Simulation summary

orthorhombic Ca1 O5 Ti2 (Cmcm) by HSE06 => calculated minimum direct band gap 4.44 eV
orthorhombic Al1 Ca2 O5 Sc1 (Ima2) by HSE06 => calculated minimum direct band gap 5.19 eV
monoclinic Cr1 H4 Na1 (P2₁) by HSE06 => calculated minimum direct band gap 4.15 eV, mass density 2.19 g/cm3
orthorhombic silicon carbide (Pmn2₁) by HSE06 => calculated minimum direct band gap 3.00 eV; vs experiment: SiC (cubic, F-43m): smallest direct gap = 6.0 eV (300 K)
hexagonal Cu1 S2 Ta1 (P6₃/mmc) by HSE06 => calculated minimum direct band gap 1.49 eV
monoclinic Br1 Cl1 O7 Si4 (C2/m) by r²SCAN => calculated minimum direct band gap 5.93 eV
Na4SI2 (I4/mmm) by HSEsol => calculated minimum direct band gap 3.49 eV, calculated E_gap with SO coupling 3.38 eV, mass density 2.88 g/cm3, decomposition energy (negative if stable) 50 meV/atom
orthorhombic mercuric chloride (Pnma) by HSE06 => calculated minimum direct band gap 4.17 eV; vs experiment: band gap = 4.4 eV
tetragonal Fe1 Li1 Ni2 O4 (P4₁22) by r2SCAN+U => calculated minimum direct band gap 2.50 eV
rhombohedral ordered Ta₀.₅Nb₁.₅O₃ (R3̄) by r²SCAN => calculated minimum direct band gap 0.70 eV
trigonal I10 Rb6 Sn1 (P3̄1c) by HSE06 => calculated minimum direct band gap 1.46 eV
monoclinic Cl3 Cr1 Rb1 (P2₁/c) by r2SCAN+rVV10 => calculated minimum direct band gap 1.54 eV
trigonal lithium zirconium nitride (P3̄m1) by r²SCAN => calculated minimum direct band gap 2.81 eV
monoclinic K6 Te5 (C2/m) by PBE => calculated minimum direct band gap 0.99 eV
orthorhombic Br3 Fe1 Tl1 (Imma) by r2SCAN+U+rVV10 => calculated minimum direct band gap 2.40 eV
orthorhombic Bi1 Cu1 I4 (Imma) by HSE06 => calculated minimum direct band gap 2.64 eV, mass density 4.62 g/cm3, decomposition energy (negative if stable) 55 meV/atom
Ra2TeF2 (P-3m1) by r2SCANh => calculated minimum direct band gap 2.75 eV, mass density 6.51 g/cm3, decomposition energy (negative if stable) 74 meV/atom
cubic Ni7 O8 (Fm3̄m) by HSE06 => calculated minimum direct band gap 3.01 eV, mass density 6.29 g/cm3
monoclinic cyanuric chloride (C2/c) by HSE06 => calculated minimum direct band gap 5.41 eV
cubic Cs3 Ta1 Te4 (I4̄3m) by HSE06 => calculated minimum direct band gap 2.25 eV
rhombohedral Fe1 O2 Tl1 (R32) by r²SCAN => calculated minimum direct band gap 2.51 eV
tetragonal Ag1 F1 Se1 Sr1 (P4/nmm) by HSE06 => calculated minimum direct band gap 2.02 eV, mass density 5.98 g/cm3, decomposition energy (negative if stable) -9 meV/atom
tetragonal Ba2 O4 Tc1 (I4/mmm) by HSE06 => calculated minimum direct band gap 3.07 eV, mass density 6.73 g/cm3, decomposition energy (negative if stable) -25 meV/atom
CsTl3TiO4 (P1) by HSEsol => calculated minimum direct band gap 2.83 eV, mass density 6.99 g/cm3